MoReS4 (P21/m) by rev-vdW-DF2 => formation energy -0.7 eV per atom
Ca2ZnSi (Fm-3m) by PET-OMat-S (machine-learned potential) => shear modulus (Hill average) 29.82 GPa, Young's modulus (Hill average) 71.26 GPa, elastic constant C11 68.98 GPa, elastic constant C12 23.91 GPa, elastic constant C44 35.97 GPa, Poisson's ratio (Hill average) 0.195